DFT results

When the (010) surface plane of Al4CO4 [Cmc21, #36] (8.6 Å film) is calculated with DFT (r2SCAN), the E_surf is 2.7 J/m².
We ran PET-MAD-S 1.6 (machine-learned potential) on the (110) surface plane of Al2Ru3Ta [P4/mmm, #123] (4.3 Å film) and found that its E_surf is 2.6 J/m².
We ran DFT (r2SCAN) on the (110) surface plane of MnGe4Se5 [I4, #79] (12.3 Å film) (remark: doubtful: it includes the strain energy of another functional's geometry) and found that its E_surf is 0.2 J/m².
We ran DFT (PBEsol) on the (001) surface of PtGeTe [P213] (9.4 Å film) and found that its E_surf is 0.9 J/m².
We ran DFT (PBEsol) on the (100) surface plane of MgLiKO2 [C2/m, #12] (9.3 Å film) and found that its E_surf is 0.8 J/m².
When the (010) surface plane of AgAuCa4N2 [Amm2, #38] (7.0 Å film) is calculated with DFT (PBEsol), the E_surf is 1.1 J/m².
When the (110) surface plane of Fe2HfGe [Fm-3m, #225] (8.4 Å film) is calculated with DFT (r2SCAN) (remark: doubtful), the E_surf is 1.9 J/m².
We ran hybrid DFT (HSE06) on the (110) surface plane of AgMgP [F-43m, #216] (10.7 Å film) and found that its E_surf is 0.7 J/m².